Computed values

crystal  space group  functional  theoretical minimum direct band gap [eV]
NaBiNH  R3m  r²SCAN+rVV10  2.162